First-principles data

rev-vdW-DF2 predicts that the reaction Ru(CO)4* → Ru(CO)3* + CO* on Ru/Si-terminated CsCl-type RuSi(110) precovered with 6.2 CH3 per nm² (supercell area of 0.97 nm²) (remark: this method missed its lab check on clean surfaces' barriers; the surface itself rearranges; an adsorbed state may be short-lived; the layer rearranges into a higher form than its reference, and a lower one may exist; no saddle, as the path falls straight to the products; the top lies below the separated reactants or products) has a proposed-path barrier height above the adsorbed initial state of -0.05 eV.

ωB97X-D3(BJ) predicts that the transition state of the gas-phase ligand exchange Nb(N(CH3)2)5 + BH3 → NbH(N(CH3)2)4 + BH2N(CH3)2 (elementary reaction 2 of 2 in the spin-singlet route) has a magnitude of ν_imag of 139 1/cm and a sum of Hirshfeld charges on the atoms of the first reactant of 0.22 e.

optB88-vdW//rev-vdW-DF2 predicts that the reaction Al(Me-amd)(C2H5)2* → Al(Me-amd)(C2H5)* + C2H5* on Al/Cu-terminated θ-CuAl2(101) (Me-amd: N,N'-dimethylacetamidinate) (remark: the same calculation in rev-vdW-DF2 missed its lab check) has a forward barrier Ea,fwd, referenced to the adsorbed reactant of 0.33 eV and a transition-state level on the energy profile, with the gas-phase reactant as zero of -1.25 eV.

r2SCAN predicts that an O atom (neighbours Ga at 1.90 Å (which has 4 O), Ga at 1.99 Å (5 O), In at 2.14 Å (6 O), In at 2.60 Å (5 O); 2.51 Å from the defect) at an O vacancy (charge 0; the missing O was bonded to 1 In and 2 Ga; nearest metals Ga at 1.3 Å, In at 1.9 Å, Ga at 2.0 Å, Zn at 3.3 Å and Ga at 3.4 Å) in a-In–Ga–Zn–O with cation ratio In:Ga:Zn = 1:4:1 (remark: not checked against measurements; a learned potential made the glass; with the core hole its sign may differ) has an initial-state ΔBE(O 1s) vs. the O mean in the defect-free film of 0.33 eV and an initial-state O 1s core-level shift (CLS) from the same atom's binding energy in the pristine structure of 0.55 eV.

HSE06 predicts that F on As's site in free-standing monolayer arsenene (buckled honeycomb) (remark: depends on the cell's size; the same atoms are lower as another defect; not checked against measurements) has an E_f(q = 0), F2 gas and solid As references of -0.93 eV and a neutral-defect formation energy (μ_As from the host monolayer, other species from elemental references) of -0.95 eV.

HSE06 on r2SCAN geometries gives a Ga atom (neighbours O at 1.78, 1.87, 1.94 and 1.95 Å; nearest metal Ga at 2.84 Å; 3.63 Å from the defect) at an O vacancy (charge +2; the missing O was bonded to 3 Ga; nearest metals Ga at 2.3 Å, Ga at 2.4 Å, Ga at 2.7 Å, Zn at 2.9 Å and Ga at 3.1 Å) in amorphous Ga-Zn oxide (Ga:Zn = 2:1) (remark: such values missed their lab check; a learned potential made the glass; includes a lasting rearrangement of the glass) a C_Q(⁷¹Ga) of -30.4 MHz and an asymmetry parameter of the nuclear quadrupole interaction of 0.71.

rev-vdW-DF2 gives an ordered monolayer of the phosphonic acid C18H39O3P (R-PO(OH)2 → RPO3H* + ½ H2, R = octadecyl) on unmodified RuAl (110) surface (grafting density 3.99 molecules/nm², 1 per simulation cell) (remark: this kind of calculation missed its lab check; r2SCAN+rVV10's magnetism here may be an artefact; such changes were mostly too negative) a work function shift relative to the uncoated surface of -1.23 eV.

r2SCAN predicts that H_i near the Al2O3/4H-SiC(0001) interface (0.4 Å into the amorphous Al2O3 from interface 2, the C face, (000-1), of 4H-SiC against Al2O3, bonded to 1 C at charge +1, bonded to 1 C at charge -1) (remark: one site in one model; one charge is only metastable; includes a wider rearrangement of the stack; the H stays a proton, with its electrons on the stack's own atoms; the same calculation in HSE06 missed its lab check) has a trap energy ET − EV for the 0/-1 transition, with EV of 4H-SiC of -1.80 eV.

DLPNO-CCSD(T)/CBS//B3LYP-D4 plus ωB97M-V/SMD solvation gives the aqueous cleavage of the Si-O bond of Si(OH)F2-OH by F⁻ with NH4⁺ (microsolvated by 3 additional H2O, c(preassociated etchant) = 1 mol/L, associative path) (remark: this method missed its lab check) a free energy of the pre-reaction complex with respect to the isolated reactants at 25 °C of 5.9 kJ/mol, a relative Gibbs energy of TS1 (Si-F formation, 25 °C, separated reactants taken as zero) of 24.7 kJ/mol, a Gibbs free energy at 25 °C of adduct intermediate Int1 referenced to the infinitely separated reactants of -13.0 kJ/mol, a G_rel of intermediate 2 (adduct, 25 °C, reference: reactants at infinite separation) of 37.0 kJ/mol, a free energy of the third transition state (Si-O bond breaking with hydrogen transfer) with respect to the isolated reactants at 25 °C of 45.2 kJ/mol and a Gibbs free energy of the product complex relative to the separated reactants at 25 °C of 9.6 kJ/mol.

PBEsol on HSE06 geometries gives an yttrium atom occupying an aluminum lattice site next to a hafnium atom occupying an aluminum lattice site in wurtzite aluminium nitride (charge 0, spin 1/2, about C1 symmetry, nucleus: Al with 4 N at 1.86 to 1.90 Å, 3.14 Å from the atom with the most spin) (remark: the isotropic part lacks core polarization) an isotropic hyperfine parameter a for ²⁷Al of 18.4 MHz and a ²⁷Al anisotropic hyperfine constant b (A∥ = a + 2b) of 0.73 MHz.

PBEsol ΔSCF on r2SCAN+rVV10 geometries predicts that a surface Y atom (bonded to 6 O, and to S of the adsorbate; 1.5 Å below the adsorbate-free surface's top heavy atom) beside reacted EtSH (split into C2H5S (on Y) and H (on O)) on hydroxylated bixbyite Y2O3(111), with 3.1 bridging OH per nm² (coverage 0.52 per nm²) (remark: its lab check passed, but had no case like this; its calibration, in a metal, may not carry over; other products may be lower; less sure for a transition metal in a compound) has an Y 3d5/2 BE (vs. E_vac of the adsorbate-free surface, one-point calibration to experiment) of 160.42 eV.

HSE06 predicts that F on O's site next to Ga on Hf's site in HfZrO4 (Pc) (polar orthorhombic phase, Hf and Zr in alternate (001) planes, charge +1, spin 1/2, on the O site with 2 Hf and 1 Zr at a mean 2.11 Å, about C1 symmetry, nucleus: O with 1 Ga at 2.02 Å, 1 Zr at 2.37 Å and 1 Hf at 2.40 Å, with the most spin) (remark: a lower, rearranged state exists) has a PAW-sphere p spin population of the atom of 0.705 electrons.

DD-r2SCAN gives a rhenium atom occupying an indium lattice site in bixbyite diindium trioxide (No. 206) (6-fold O-coordinated In site, mean distance 2.19 Å, total magnetic moment 1 μB for q = +3 and 2 μB for q = +2) (remark: the host also self-traps holes; such barriers missed their lab check, and real ones can be far lower) a Marcus-theory energy barrier to hole capture, initial charge +2 of 0.15 eV.

r2SCAN on HSE06 geometries gives a substitutional antimony atom next to a substitutional platinum atom in diamond cubic elemental silicon (charge 0, spin 1/2, about Cs symmetry, nucleus: Sb with 3 Si at 2.52 to 2.53 Å and 1 Pt at 2.55 Å, part of the defect, 2.55 Å from the atom with the most spin) a ¹²¹Sb nuclear quadrupole coupling constant of 308 MHz and a spin density integrated over the atom's Voronoi cell of 0.010 electrons.

r2SCAN-D4/SMD//B3LYP-D4 predicts that aqueous-phase Si–N bond scission by F⁻/NH4⁺ in the SiN_x model cluster SiH(OH)2-NHSiH3 (microsolvated by 3 additional H2O, c(preassociated etchant) = 1 mol/L, associative path) (remark: this method missed its lab check; ωB97M-V's Si-N barriers are far below those from measured etch rates) has a free energy of activation ΔG_act (25 °C, max. rise from reactants or any prior minimum) of 42.2 kJ/mol and a log10(k_Eyring/s⁻¹) per bond at 25 °C with 1 mol/L pre-associated etchant of 5.4.

ωB97M-V/SMD//B3LYP-D4 predicts that wet-chemical scission of the titanium silicate model compound SiF3–OTi(OH)3 at its Si–O linkage by F⁻ in aqueous medium (3 added explicit waters, c(etchant) = 1 mol/L, along the associative path) (remark: this method missed its lab check; includes the metal's uptake of water; the metal may hold too few waters; forms with a further bridge, which can be much lower, were left out) has a free energy of the pre-reaction complex with respect to the isolated reactants at 25 °C of 3.1 kJ/mol, a relative Gibbs energy of TS1 (Si-F formation, 25 °C, separated reactants taken as zero) of 12.0 kJ/mol, a Gibbs free energy at 25 °C of adduct intermediate Int1 referenced to the infinitely separated reactants of -22.6 kJ/mol, a ΔG‡(TS2) with respect to the separated reactants for Si–O bond formation at 25 °C of -0.6 kJ/mol, a G_rel of intermediate 2 (adduct, 25 °C, reference: reactants at infinite separation) of -18.6 kJ/mol and a relative Gibbs energy of the third transition state (hydrogen transfer, 25 °C, separated reactants = 0) of -12.3 kJ/mol.

PBEsol predicts that Ti/C co-substituted B1-AlN (Ti on 2.08% of cation sites, C on 2.08% of anion sites) (zero external stress, random alloy modelled by one Al47TiCN47 SQS) (remark: the same calculation in r2SCAN+rVV10 missed its lab check) has an energy above the wurtzite phase of 198.9 meV per formula unit.

r2SCAN+rVV10 gives the etch step *TaO + *Cl → TaOCl(g) (the Ta is an adatom, and takes Cl from the terrace) on Ta(110) with 4.9×10¹⁴ Cl/cm² on its terrace (1.23 nm² supercell) (remark: other bonds change too) a Bader charge of the reacting Ta atom at the transition state of 0.58 e and a Bader charge of the reacting Cl atom at the transition state of -0.73 e.

ωB97M-V//ωB97X-D3(BJ) gives the gas-phase reaction Ru(chd)(CO)2 + Si(OH)(NH2)3 → RuH(OSi(NH2)3)(chd)(CO)2 (second reactant: a molecular model of a silanol on nitride; surface modeled: silicon nitride; chd: 1,3-cyclohexadiene) (remark: not checked against measurements; the new group bends back onto the metal, which a surface may not allow) an enthalpy change of the reaction at 298 K of -67.4 kJ/mol, a ΔG_rxn (100 °C, 1 bar) of 6.5 kJ/mol, a ΔG_rxn (200 °C, 1 bar) of 27.7 kJ/mol, a ΔG_rxn (300 °C, 1 bar) of 49.1 kJ/mol and a ΔG_rxn (400 °C, 1 bar) of 70.5 kJ/mol.

r2SCAN with semicore states gives an O atom (bonded to 4 Ga at 1.89 to 2.30 Å) in amorphous Ga2O3 (defect-free, quenched sample 7) (remark: such values missed their lab check; a learned potential made the glass) a C_Q(¹⁷O) of 2.86 MHz.

RPBE//rev-vdW-DF2 gives the reaction ZrCp2Cl2* → ZrCpCl2* + (Cp)* on Si-terminated ZrSi2(021) (axes c < a < b) (remark: the barrier may be far too high, as the path may not begin at the reactant's lowest pose; the saddle is mainly another motion than the bond's breaking) a transition-state level on the energy profile, with the gas-phase reactant as zero of 1.68 eV.

HISS predicts that a single H substituting for one O in amorphous In–W oxide of composition In:W = 14:1 (remark: a learned potential made the glass; not checked against measurements; leaves out levels buried in the valence band; some of its traps are shallow in r2SCAN, and may ionise in a larger cell) has a σ_sites of the occupied KS defect level, charge -1 of 0.46 eV.

rev-vdW-DF2 predicts that HCOO adsorbed on Ru(0001) precovered with 5.9 CO per nm² (1.02 nm² cell) (remark: this method missed its lab check on clean surfaces) has an E_form (ref. H2O(g), CH4(g), H2(g)) of 0.63 eV and a change in adsorbate binding energy from the clean surface (positive = weakened, negative = strengthened) of -0.04 eV.

rev-vdW-DF2//r2SCAN+rVV10 gives the reaction CCTBA → CO* + C11H10Co2O5* (dissociative adsorption) on unpassivated Ir(111) surface (1.02 nm² supercell) (remark: not checked against measurements) an adsorption energy before reaction (negative if bound) of -0.58 eV and an energy of the product relative to the separated reactants of -2.87 eV.